When In3GaAl2As5P in Cm is calculated with SCAN+rVV10, the electron effective mass m* is 0.06 m₀.
We ran GGA-PBEsol on ordered Li3Ba2Ta0.5Nb0.5N4 in C2 (remark: doubtful) and found that its electron effective mass m* is 1.01 m₀.